Relaxed structures from a DFT study of a Ge vacancy near the interface of SiO2 on relaxed Si0.25Ge0.75(001)

They can include metastable forms and reference structures, such as a clean host or a free molecule. Learned potentials proposed many of the starting structures, and made any amorphous part.

A periodic cell (Ge69H4O72Si66), relaxed in r2SCAN:
211
Lattice="11.2212 0 0 0 11.2212 0 0.0683 0.5976 30.4881" pbc="T T T"
O 10.579 5.561 0.13
O 11.164 0.307 0.385
Ge 6.656 1.179 0.537
Ge 1.667 7.433 0.523
O 5.389 9.288 0.468
O 3.581 11.107 0.49
Si 4.799 4.82 0.742
Si 0.987 1.49 0.834
Si 6.691 6.374 0.764
Si 10.085 10.38 0.846
Si 9.642 4.49 0.917
Si 5.891 8.374 1.74
Si 2.773 0.38 1.864
Ge 2.903 5.813 1.896
Ge 5.646 2.932 1.982
Ge 0.087 8.649 2.001
Ge 8.347 0.204 2.051
Ge 11.054 3.029 2.131
Ge 8.319 5.737 2.365
Ge 4.298 7.266 3.298
Ge 7.053 9.835 3.344
Ge 4.168 1.599 3.416
Ge 1.455 4.398 3.357
Ge 1.563 10.046 3.355
Ge 9.859 7.268 3.472
Ge 9.712 1.599 3.552
Ge 7.019 4.173 3.629
Ge 0.014 0.141 4.819
Ge 5.644 0.1 4.765
Si 2.771 2.995 4.832
Ge 5.565 5.738 4.803
Ge 0.032 5.757 4.818
Si 2.916 8.634 4.753
Si 8.475 8.643 4.861
Si 8.457 2.935 5.052
Ge 1.488 7.21 6.114
Ge 7.048 7.185 6.135
Si 4.175 4.351 6.181
Si 4.228 9.987 6.16
Ge 7.117 1.452 6.33
Ge 1.308 1.638 6.273
Si 9.89 4.342 6.287
Si 9.816 10.022 6.257
Ge 2.833 0.178 7.54
Ge 0.023 8.572 7.534
Ge 5.623 8.598 7.537
Ge 5.6 2.943 7.554
Ge 2.829 5.771 7.562
Ge 8.462 5.791 7.554
Ge 8.688 0.237 7.918
Ge 11.018 2.885 7.918
Ge 7.081 4.329 8.93
Ge 4.222 7.198 8.946
Ge 1.435 9.97 8.941
Ge 7.073 9.951 8.946
Ge 4.204 1.577 9.013
Ge 1.426 4.362 8.963
Ge 9.833 7.196 9.005
Si 8.621 2.953 10.207
Ge 11.098 11.405 10.221
Si 2.829 3.007 10.368
Ge 5.615 5.744 10.371
Ge 0.031 5.76 10.385
Si 2.856 8.595 10.39
Si 8.4 8.57 10.374
Ge 5.661 11.363 10.366
Ge 1.377 1.607 11.676
Ge 7.177 1.603 11.657
Si 9.853 4.322 11.712
Si 4.215 4.353 11.737
Ge 1.463 7.171 11.745
Si 4.245 9.976 11.724
Si 9.779 9.972 11.672
Ge 7.023 7.167 11.757
Ge 11.189 8.573 13.043
Ge 5.708 3.047 13.082
Ge 8.427 5.703 13.102
Ge 2.858 11.385 13.073
Ge 8.49 11.371 13.14
Ge 11.244 3.007 13.177
Ge 2.838 5.715 13.185
Ge 5.582 8.576 13.172
Ge 1.383 9.969 14.395
Ge 4.345 1.604 14.49
Ge 9.838 7.092 14.506
Ge 7.091 9.928 14.543
Ge 9.848 1.6 14.6
Ge 4.143 7.187 14.615
Ge 1.455 4.337 14.694
Ge 7.012 4.446 14.651
Si 8.514 8.531 15.896
Si 2.664 8.599 15.89
Ge 0.085 11.356 15.936
Ge 5.754 11.377 15.949
Si 2.909 2.87 15.994
Si 8.44 3.014 15.962
Ge 11.248 5.823 16.099
Ge 5.579 5.917 16.111
Ge 3.781 10.371 16.994
Si 2.056 0.859 17.095
Si 10.314 9.514 17.088
Si 0.839 7.837 17.238
Si 7.222 1.553 17.315
Si 4.28 4.292 17.352
Si 7.07 7.393 17.405
Ge 9.909 4.212 17.461
H 10.937 3.176 17.941
O 8.419 0.89 18.263
O 7.752 6.281 18.368
O 6.499 8.55 18.44
Si 5.56 2.668 18.526
O 3.312 5.077 18.471
H 3.993 10.015 18.462
O 9.889 9.932 18.63
O 1.879 0.806 18.756
O 1.031 7.708 18.889
O 4.38 1.603 18.956
Si 8.89 5.504 19.21
Si 9.01 11.078 19.363
O 0.908 5.221 19.627
Si 2.943 1.586 19.7
Si 2.398 4.625 19.735
O 2.292 3.043 19.821
O 9.956 6.608 19.759
O 6.217 3.185 19.915
Si 6.655 9.156 19.939
Si 0.338 6.703 19.957
O 7.71 10.375 20.033
O 9.971 0.614 20.45
O 8.159 4.832 20.501
O 5.209 9.689 20.476
Si 6.712 4.277 20.98
O 5.593 5.445 21.032
O 7.144 8.001 20.986
O 3 5.118 21.14
O 3.198 1.002 21.169
O 3.957 7.515 21.257
O 0.682 7.138 21.47
Si 4.227 5.983 21.694
Si 4.416 8.995 21.72
Si 10.564 11.475 21.929
O 3.127 9.838 22.186
O 10.072 9.957 22.155
O 0.955 11.477 22.171
O 6.846 3.516 22.387
Si 2.564 11.356 22.366
Si 6.937 7.994 22.598
O 5.534 8.78 22.903
O 9.903 1.246 23.016
Si 0.514 6.894 23.057
O 6.909 6.483 23.158
O 4.225 5.831 23.305
O 11.039 5.474 23.388
O 8.144 8.703 23.355
Si 9.671 9.146 23.481
O 10.744 7.983 23.694
O 3.104 0.653 23.803
O 1.938 6.999 23.8
Si 6.569 3.066 23.909
O 5.192 2.243 24.062
O 7.722 2.024 24.341
Si 9.332 1.957 24.35
O 9.877 3.454 24.381
Si 3.219 6.306 24.487
Si 10.152 4.998 24.656
Si 7.183 5.933 24.663
O 6.568 4.434 24.8
O 8.784 5.842 24.837
O 9.692 10.061 24.775
Si 4.085 1.387 24.872
O 2.813 5.014 25.351
O 3.944 7.392 25.435
O 9.798 1.209 25.709
O 3.189 2.44 25.701
O 6.537 7.002 25.71
O 10.986 5.167 26.024
Si 10.229 10.903 26.003
O 4.764 11.588 25.951
O 0.623 10.792 26.12
Si 3.226 3.879 26.415
Si 5.196 7.599 26.442
O 5.223 9.165 26.875
O 4.664 4.187 27.083
Si 4.513 10.593 27.225
O 9.587 10.286 27.356
O 2.906 10.445 27.377
Si 1.425 11.039 27.511
O 2.193 3.856 27.633
Si 10.742 5.1 27.614
O 1.325 1.391 27.825
O 5.008 6.713 27.786
O 9.238 5.603 27.966
O 10.951 3.578 28.175
Si 5.247 5.166 28.225
O 6.813 4.772 28.339
O 0.591 6.117 28.298
Si 1.185 2.88 28.409
Si 10.301 9.761 28.711
O 0.64 10.234 28.678
O 5.032 11.171 28.67
O 10.336 8.165 28.908
Si 8.079 5.442 29.081
Si 0.181 7.093 29.533
O 4.538 4.971 29.667
H 7.385 2.358 29.781
O 7.537 6.834 29.763
O 9.497 10.417 29.943
O 1.576 2.844 29.97
O 8.674 4.482 30.265
Si 5.1 11.335 30.311
H 2.742 9.051 30.483

A periodic cell (Ge69H4O72Si66, charge +1, net moment 1 μB), relaxed in r2SCAN:
211
Lattice="11.2212 0 0 0 11.2212 0 0.0683 0.5976 30.4881" pbc="T T T"
O 10.59 5.567 0.127
O 11.164 0.303 0.384
Ge 6.676 1.175 0.511
Ge 1.675 7.426 0.493
O 5.387 9.3 0.474
O 3.589 11.121 0.465
Si 4.802 4.82 0.72
Si 6.693 6.38 0.739
Si 0.988 1.488 0.821
Si 10.091 10.37 0.835
Si 9.646 4.498 0.904
Si 5.893 8.373 1.728
Si 2.78 0.379 1.838
Ge 5.672 2.936 1.944
Ge 2.911 5.815 1.878
Ge 8.352 0.194 2.035
Ge 0.104 8.636 1.98
Ge 11.056 3.032 2.116
Ge 8.32 5.752 2.346
Ge 1.461 4.399 3.336
Ge 4.303 7.262 3.288
Ge 7.065 9.827 3.332
Ge 1.586 10.027 3.323
Ge 4.189 1.603 3.367
Ge 9.717 1.594 3.527
Ge 9.87 7.269 3.458
Ge 7.022 4.186 3.601
Si 2.924 8.622 4.746
Ge 5.626 11.305 4.723
Ge 0.042 0.136 4.761
Si 2.817 3.006 4.779
Ge 5.574 5.745 4.794
Ge 0.042 5.754 4.806
Si 8.48 8.637 4.855
Si 8.448 2.933 5.008
Ge 1.486 7.21 6.116
Ge 7.067 7.173 6.141
Ge 1.396 1.6 6.179
Si 4.182 4.356 6.172
Si 4.242 9.975 6.154
Si 9.875 10.01 6.213
Ge 7.067 1.478 6.261
Si 9.862 4.339 6.251
Ge 2.855 0.16 7.533
Ge 0.038 8.577 7.547
Ge 5.643 8.6 7.533
Ge 5.59 2.947 7.55
Ge 2.824 5.761 7.556
Ge 8.47 5.775 7.571
Ge 8.592 0.191 7.741
Ge 11.167 2.898 7.711
Ge 7.068 4.321 8.943
Ge 4.22 7.202 8.948
Ge 4.203 1.575 9.01
Ge 1.428 4.345 8.995
Ge 9.836 7.199 9.004
Ge 1.437 9.988 8.955
Ge 7.077 9.964 8.987
Ge 11.154 0.216 10.28
Si 2.842 2.998 10.388
Si 8.474 2.976 10.364
Ge 11.227 5.744 10.389
Ge 5.61 5.756 10.382
Si 2.848 8.59 10.395
Si 8.425 8.582 10.387
Ge 5.638 11.366 10.387
Ge 1.405 1.62 11.728
Si 9.844 4.317 11.747
Ge 1.451 7.159 11.745
Si 4.235 9.962 11.739
Si 9.788 9.998 11.686
Ge 7.104 1.576 11.751
Si 4.213 4.364 11.751
Ge 7.028 7.178 11.76
Ge 11.188 8.574 13.05
Ge 5.667 3.061 13.136
Ge 8.416 5.714 13.124
Ge 2.87 11.378 13.106
Ge 11.242 3.006 13.21
Ge 2.826 5.716 13.199
Ge 5.581 8.572 13.185
Ge 8.487 11.364 13.178
Ge 1.382 9.965 14.41
Ge 4.329 1.601 14.535
Ge 9.839 7.095 14.52
Ge 9.842 1.601 14.627
Ge 4.139 7.184 14.627
Ge 7.085 9.919 14.568
Ge 1.45 4.34 14.719
Ge 7.005 4.454 14.674
Si 8.509 8.523 15.912
Si 2.662 8.597 15.904
Ge 0.081 11.349 15.949
Si 2.892 2.868 16.026
Si 8.434 3.02 15.981
Ge 5.75 11.371 15.973
Ge 11.24 5.823 16.117
Ge 5.567 5.917 16.132
Ge 3.776 10.366 17.015
Si 2.048 0.854 17.118
Si 10.309 9.509 17.102
Si 0.836 7.836 17.25
Si 7.217 1.553 17.331
Si 4.271 4.292 17.377
Si 7.063 7.389 17.422
Ge 9.904 4.213 17.483
H 10.938 3.172 17.94
O 8.424 0.89 18.26
O 7.745 6.27 18.373
O 6.496 8.55 18.447
Si 5.554 2.664 18.547
O 3.302 5.084 18.482
H 3.99 10.004 18.48
O 9.881 9.928 18.637
O 1.871 0.796 18.774
O 1.03 7.71 18.895
O 4.37 1.603 18.969
Si 8.886 5.509 19.229
Si 9.006 11.08 19.37
O 0.898 5.228 19.635
Si 2.932 1.587 19.716
Si 2.387 4.628 19.748
O 2.277 3.045 19.812
O 9.951 6.62 19.759
O 6.236 3.177 19.921
Si 6.65 9.159 19.949
Si 0.333 6.711 19.968
O 7.698 10.384 20.028
O 9.97 0.614 20.451
O 8.158 4.838 20.517
O 5.202 9.686 20.479
Si 6.712 4.273 20.994
O 5.584 5.432 21.029
O 7.148 8.006 20.991
O 3.186 1.01 21.184
O 2.991 5.112 21.152
O 3.956 7.509 21.257
O 0.677 7.154 21.475
Si 4.223 5.978 21.7
Si 4.41 8.989 21.724
Si 10.557 11.47 21.933
O 3.121 9.834 22.184
O 10.053 9.954 22.152
O 0.947 11.463 22.176
O 6.846 3.51 22.395
Si 2.555 11.349 22.375
Si 6.934 7.99 22.605
O 5.53 8.776 22.905
O 9.897 1.244 23.016
Si 0.512 6.904 23.063
O 6.903 6.475 23.154
O 4.226 5.83 23.309
O 11.035 5.483 23.381
O 8.141 8.69 23.371
Si 9.665 9.147 23.486
O 10.748 7.995 23.707
O 3.099 0.642 23.81
O 1.939 7.002 23.8
Si 6.568 3.059 23.918
O 5.185 2.246 24.063
Si 9.326 1.958 24.348
O 7.715 2.01 24.351
O 9.854 3.461 24.356
Si 3.216 6.305 24.488
Si 10.145 4.999 24.644
Si 7.183 5.93 24.661
O 6.575 4.428 24.806
O 8.785 5.852 24.836
O 9.685 10.077 24.771
Si 4.08 1.385 24.871
O 2.805 5.011 25.348
O 3.94 7.388 25.439
O 9.811 1.223 25.709
O 3.181 2.433 25.701
O 6.536 6.998 25.707
O 4.766 11.587 25.947
O 10.984 5.148 26.013
Si 10.232 10.913 25.997
O 0.625 10.789 26.119
Si 3.221 3.875 26.407
Si 5.197 7.596 26.438
O 5.228 9.162 26.872
O 4.662 4.183 27.072
Si 4.517 10.588 27.214
O 9.587 10.296 27.353
O 2.911 10.439 27.38
Si 1.43 11.034 27.508
O 2.193 3.855 27.631
Si 10.741 5.086 27.599
O 1.331 1.384 27.831
O 5.014 6.711 27.786
O 9.239 5.595 27.958
O 10.949 3.569 28.173
Si 5.244 5.162 28.212
O 6.808 4.763 28.344
O 0.589 6.106 28.284
Si 1.186 2.877 28.401
Si 10.303 9.758 28.697
O 0.643 10.229 28.678
O 5.045 11.167 28.659
O 10.337 8.161 28.893
Si 8.078 5.439 29.067
Si 0.181 7.087 29.51
O 4.528 4.969 29.655
O 7.543 6.838 29.748
H 7.432 2.343 29.766
O 9.501 10.402 29.942
O 1.576 2.847 29.965
O 8.673 4.489 30.263
Si 5.107 11.338 30.291
H 2.753 9.052 30.476

A periodic cell (Ge69H4O72Si66, charge +2), relaxed in r2SCAN:
211
Lattice="11.2212 0 0 0 11.2212 0 0.0683 0.5976 30.4881" pbc="T T T"
H 2.679 8.456 0.003
O 10.581 5.578 0.137
O 11.145 0.3 0.385
Ge 6.659 1.175 0.501
Ge 1.661 7.423 0.48
O 5.376 9.301 0.472
O 3.582 11.12 0.455
Si 4.784 4.819 0.707
Si 6.68 6.376 0.723
Si 0.973 1.484 0.807
Si 10.076 10.363 0.825
Si 9.64 4.5 0.897
Si 5.879 8.367 1.717
Si 2.763 0.371 1.819
Ge 5.657 2.938 1.934
Ge 2.898 5.814 1.869
Ge 8.339 0.195 2.019
Ge 0.096 8.628 1.974
Ge 11.05 3.031 2.109
Ge 8.301 5.753 2.336
Ge 4.156 1.607 3.348
Ge 1.449 4.398 3.333
Ge 4.291 7.257 3.281
Ge 7.059 9.824 3.311
Ge 1.587 10.014 3.305
Ge 9.863 7.253 3.449
Ge 9.706 1.591 3.508
Ge 7.007 4.189 3.589
Ge 0.054 0.143 4.72
Si 2.914 8.61 4.742
Ge 5.584 11.284 4.675
Si 2.8 3.009 4.781
Ge 0.037 5.743 4.814
Ge 5.559 5.744 4.788
Si 8.456 8.619 4.838
Si 8.441 2.937 4.98
Ge 1.48 7.201 6.123
Ge 7.057 7.165 6.141
Si 4.231 9.971 6.148
Ge 7 1.508 6.186
Ge 1.381 1.584 6.186
Si 4.172 4.351 6.174
Si 9.932 9.967 6.15
Si 9.832 4.332 6.254
Ge 2.856 0.158 7.534
Ge 5.626 8.589 7.524
Ge 8.426 11.254 7.49
Ge 5.583 2.955 7.562
Ge 2.805 5.737 7.558
Ge 8.46 5.777 7.576
Ge 0.05 8.57 7.563
Ge 11.126 2.87 7.705
Ge 4.2 1.575 9.011
Ge 1.399 4.313 9.015
Ge 7.074 4.323 8.956
Ge 4.21 7.186 8.958
Ge 9.839 7.194 9.006
Ge 1.449 9.991 8.969
Ge 7.061 9.952 9.022
Ge 11.228 0.214 10.346
Si 2.851 2.999 10.4
Si 8.5 3.004 10.381
Ge 11.231 5.75 10.401
Ge 5.619 5.761 10.39
Si 2.86 8.589 10.403
Si 8.45 8.586 10.395
Ge 5.641 11.388 10.4
Si 4.248 9.963 11.746
Si 9.803 10.009 11.7
Ge 1.441 1.633 11.773
Ge 7.128 1.585 11.756
Si 9.857 4.334 11.773
Si 4.223 4.372 11.759
Ge 1.466 7.161 11.754
Ge 7.037 7.188 11.766
Ge 5.683 3.07 13.141
Ge 8.424 5.728 13.138
Ge 11.204 8.576 13.059
Ge 2.899 11.375 13.131
Ge 0.033 3.018 13.231
Ge 2.837 5.719 13.211
Ge 5.593 8.578 13.195
Ge 8.501 11.373 13.19
Ge 1.396 9.966 14.42
Ge 4.353 1.606 14.547
Ge 9.85 7.102 14.534
Ge 9.854 1.608 14.642
Ge 4.15 7.188 14.635
Ge 7.097 9.925 14.576
Ge 1.463 4.348 14.736
Ge 7.015 4.464 14.685
Si 8.521 8.53 15.92
Si 2.675 8.6 15.914
Si 2.911 2.874 16.031
Si 8.444 3.029 15.99
Ge 0.093 11.353 15.955
Ge 5.766 11.375 15.984
Ge 11.249 5.828 16.131
Ge 5.576 5.922 16.141
Ge 3.791 10.37 17.021
Si 2.063 0.857 17.119
Si 10.319 9.515 17.111
Si 7.227 1.56 17.341
Si 0.847 7.843 17.259
Si 4.283 4.298 17.388
Si 7.073 7.394 17.429
Ge 9.914 4.216 17.497
H 10.952 3.172 17.934
O 8.438 0.891 18.254
O 7.756 6.267 18.367
O 6.504 8.554 18.447
O 3.303 5.091 18.479
H 4.009 10.01 18.485
Si 5.563 2.667 18.56
O 9.888 9.932 18.641
O 1.879 0.799 18.77
O 1.039 7.718 18.899
O 4.374 1.608 18.967
Si 8.891 5.517 19.241
Si 9.011 11.084 19.376
O 0.901 5.235 19.63
Si 2.936 1.592 19.719
Si 2.389 4.633 19.748
O 2.279 3.049 19.801
O 9.958 6.63 19.756
O 6.25 3.175 19.928
Si 0.339 6.717 19.974
Si 6.654 9.162 19.954
O 7.699 10.39 20.024
O 9.974 0.621 20.45
O 8.163 4.844 20.524
O 5.203 9.685 20.476
Si 6.717 4.276 21.005
O 5.587 5.432 21.027
O 7.153 8.008 20.991
O 2.995 5.113 21.15
O 3.189 1.013 21.183
O 3.96 7.508 21.258
O 0.683 7.16 21.477
Si 4.227 5.977 21.702
Si 4.412 8.99 21.725
Si 10.558 11.472 21.935
O 10.05 9.957 22.148
O 3.123 9.835 22.18
O 0.948 11.464 22.171
O 6.849 3.513 22.404
Si 2.555 11.349 22.372
Si 6.937 7.991 22.606
O 5.534 8.78 22.904
O 9.898 1.246 23.015
Si 0.517 6.911 23.066
O 6.9 6.475 23.154
O 4.228 5.824 23.31
O 11.037 5.49 23.378
O 8.146 8.685 23.372
Si 9.667 9.15 23.485
O 10.758 8.006 23.709
O 3.097 0.644 23.806
O 1.944 7.005 23.8
Si 6.569 3.059 23.926
O 5.184 2.251 24.072
Si 9.327 1.961 24.346
O 9.849 3.466 24.347
O 7.715 2.008 24.356
Si 3.218 6.302 24.486
Si 10.145 5.002 24.636
Si 7.186 5.931 24.661
O 6.58 4.43 24.814
O 8.788 5.86 24.834
O 9.683 10.084 24.768
Si 4.077 1.384 24.868
O 2.802 5.008 25.345
O 3.943 7.382 25.441
O 9.821 1.231 25.708
O 3.171 2.424 25.703
O 6.541 6.997 25.712
O 4.757 11.579 25.943
O 10.982 5.143 26.009
Si 10.232 10.919 25.992
O 0.624 10.784 26.122
Si 3.213 3.869 26.401
Si 5.2 7.592 26.436
O 5.227 9.156 26.877
O 4.654 4.173 27.07
Si 4.513 10.581 27.206
O 9.583 10.303 27.349
O 2.909 10.429 27.394
Si 1.428 11.024 27.509
O 2.184 3.852 27.626
Si 10.735 5.074 27.59
O 1.329 1.373 27.842
O 5.014 6.706 27.787
O 9.232 5.585 27.956
O 10.939 3.558 28.169
Si 5.234 5.155 28.203
O 0.579 6.09 28.289
Si 1.179 2.871 28.391
O 6.796 4.749 28.354
Si 10.296 9.753 28.686
O 0.637 10.219 28.682
O 5.046 11.166 28.652
O 10.325 8.154 28.883
Si 8.07 5.431 29.058
Si 0.166 7.082 29.498
O 4.513 4.964 29.65
O 7.537 6.833 29.742
H 7.425 2.358 29.771
O 9.491 10.385 29.94
O 1.563 2.85 29.962
O 8.666 4.489 30.266
Si 5.098 11.335 30.276

A periodic cell (Ge69H4O72Si66, charge +1, net moment 1 μB), relaxed in r2SCAN:
211
Lattice="11.2212 0 0 0 11.2212 0 0.0683 0.5976 30.4881" pbc="T T T"
O 10.591 5.571 0.127
O 11.16 0.309 0.379
Ge 6.676 1.175 0.51
Ge 1.676 7.43 0.49
O 5.39 9.3 0.474
O 3.589 11.118 0.467
Si 4.807 4.821 0.717
Si 6.697 6.379 0.739
Si 0.988 1.489 0.82
Si 10.092 10.371 0.83
Si 9.649 4.5 0.903
Si 5.896 8.372 1.728
Si 2.779 0.38 1.839
Ge 5.674 2.937 1.943
Ge 2.918 5.818 1.87
Ge 8.352 0.187 2.031
Ge 0.108 8.645 1.977
Ge 11.058 3.034 2.117
Ge 8.324 5.751 2.347
Ge 1.472 4.402 3.326
Ge 4.306 7.263 3.288
Ge 7.064 9.825 3.334
Ge 1.586 10.034 3.33
Ge 4.192 1.603 3.365
Ge 9.717 1.587 3.519
Ge 9.871 7.278 3.451
Ge 7.023 4.186 3.602
Si 2.929 8.627 4.746
Ge 5.624 11.303 4.724
Ge 0.042 0.143 4.77
Si 2.822 3.008 4.776
Ge 5.576 5.745 4.795
Ge 0.07 5.782 4.78
Si 8.482 8.637 4.858
Si 8.434 2.907 4.997
Ge 1.494 7.22 6.119
Ge 7.068 7.173 6.145
Ge 1.404 1.61 6.187
Si 4.184 4.358 6.172
Si 4.242 9.977 6.156
Si 9.872 10.013 6.219
Ge 7.062 1.468 6.268
Ge 9.888 4.325 6.263
Ge 2.854 0.16 7.538
Ge 0.035 8.577 7.548
Ge 5.64 8.6 7.534
Ge 5.589 2.946 7.552
Ge 2.827 5.764 7.556
Ge 8.456 5.786 7.599
Si 0.043 2.931 7.672
Ge 8.586 0.188 7.755
Ge 4.204 1.574 9.014
Ge 1.428 4.336 8.987
Ge 7.061 4.315 8.955
Ge 4.218 7.204 8.952
Ge 9.835 7.206 9.015
Ge 1.429 9.992 8.959
Ge 7.071 9.96 8.994
Ge 11.133 0.231 10.266
Si 2.838 2.994 10.39
Si 8.46 2.965 10.379
Ge 11.22 5.734 10.385
Ge 5.604 5.755 10.39
Si 2.84 8.591 10.396
Si 8.421 8.584 10.397
Ge 5.631 11.362 10.393
Ge 1.397 1.616 11.725
Ge 1.445 7.152 11.742
Si 4.227 9.959 11.743
Si 9.785 10.005 11.687
Ge 7.091 1.572 11.764
Si 9.836 4.311 11.75
Si 4.204 4.363 11.756
Ge 7.023 7.177 11.766
Ge 11.182 8.572 13.046
Ge 5.655 3.06 13.144
Ge 8.411 5.712 13.128
Ge 2.861 11.377 13.107
Ge 11.237 3.004 13.211
Ge 2.819 5.716 13.203
Ge 5.575 8.571 13.189
Ge 8.481 11.362 13.185
Ge 1.376 9.96 14.409
Ge 4.319 1.598 14.54
Ge 9.834 7.096 14.521
Ge 9.838 1.6 14.631
Ge 4.134 7.183 14.63
Ge 7.079 9.916 14.573
Ge 1.444 4.338 14.721
Ge 6.999 4.453 14.678
Si 8.505 8.52 15.915
Si 2.657 8.596 15.906
Si 2.885 2.867 16.03
Si 8.429 3.019 15.984
Ge 0.076 11.346 15.95
Ge 5.743 11.369 15.977
Ge 11.234 5.822 16.117
Ge 5.561 5.916 16.136
Ge 3.769 10.365 17.019
Si 2.041 0.853 17.121
Si 10.304 9.507 17.104
Si 7.213 1.551 17.333
Si 0.832 7.834 17.251
Si 4.266 4.29 17.38
Si 7.06 7.388 17.426
Ge 9.9 4.213 17.484
H 10.934 3.172 17.94
O 8.421 0.887 18.259
O 7.74 6.268 18.376
Si 5.551 2.663 18.549
O 3.296 5.08 18.487
O 6.495 8.55 18.451
H 3.983 10.003 18.484
O 9.879 9.926 18.639
O 1.864 0.799 18.777
O 1.028 7.707 18.895
O 4.365 1.603 18.969
Si 8.883 5.508 19.231
Si 9.005 11.079 19.372
O 0.894 5.226 19.642
Si 2.929 1.585 19.72
O 2.276 3.043 19.826
Si 2.384 4.627 19.754
O 9.948 6.62 19.76
O 6.233 3.174 19.922
Si 0.33 6.71 19.97
Si 6.651 9.159 19.953
O 7.698 10.384 20.033
O 9.971 0.615 20.449
O 8.158 4.834 20.519
O 5.203 9.685 20.485
Si 6.711 4.271 20.995
O 5.583 5.43 21.029
O 7.15 8.005 20.994
O 3.187 1.002 21.184
O 2.989 5.116 21.156
O 3.96 7.508 21.265
O 0.673 7.158 21.475
Si 4.225 5.976 21.704
Si 4.415 8.988 21.732
Si 10.557 11.47 21.932
O 3.126 9.831 22.196
O 10.045 9.957 22.151
O 0.947 11.456 22.175
O 6.845 3.508 22.397
Si 2.555 11.346 22.378
Si 6.939 7.986 22.607
O 5.537 8.776 22.911
O 9.903 1.249 23.013
Si 0.515 6.91 23.064
O 6.903 6.47 23.154
O 4.23 5.823 23.313
O 11.032 5.493 23.383
O 8.15 8.675 23.376
Si 9.668 9.15 23.488
O 10.764 8.01 23.713
O 3.095 0.648 23.811
O 1.945 7 23.795
Si 6.57 3.057 23.919
O 5.186 2.245 24.066
O 7.717 2.006 24.349
Si 9.329 1.961 24.345
O 9.848 3.467 24.349
Si 3.219 6.303 24.488
Si 10.145 5.003 24.644
Si 7.185 5.929 24.663
O 6.581 4.425 24.809
O 8.787 5.858 24.841
O 9.68 10.087 24.768
Si 4.08 1.385 24.872
O 2.805 5.011 25.35
O 3.941 7.388 25.439
O 9.819 1.231 25.706
O 3.182 2.433 25.704
O 6.535 6.997 25.708
O 4.766 11.585 25.946
O 10.985 5.143 26.013
Si 10.233 10.919 25.995
O 0.626 10.791 26.116
Si 3.223 3.875 26.409
Si 5.198 7.596 26.438
O 5.228 9.161 26.873
O 4.665 4.184 27.071
Si 4.517 10.588 27.214
O 9.589 10.3 27.349
O 2.912 10.439 27.381
Si 1.431 11.034 27.506
O 2.196 3.856 27.633
Si 10.744 5.085 27.599
O 1.332 1.385 27.83
O 5.014 6.712 27.787
O 9.242 5.595 27.957
O 10.952 3.569 28.176
Si 5.247 5.163 28.211
O 6.811 4.765 28.344
O 0.591 6.106 28.284
Si 1.189 2.877 28.401
Si 10.304 9.758 28.693
O 0.644 10.229 28.675
O 5.045 11.167 28.659
O 10.339 8.161 28.887
Si 8.081 5.44 29.067
Si 0.182 7.089 29.507
O 4.532 4.967 29.654
O 7.548 6.839 29.748
H 7.434 2.341 29.765
O 9.502 10.4 29.937
O 1.58 2.847 29.966
O 8.676 4.49 30.263
Si 5.107 11.338 30.291
H 2.755 9.055 30.472
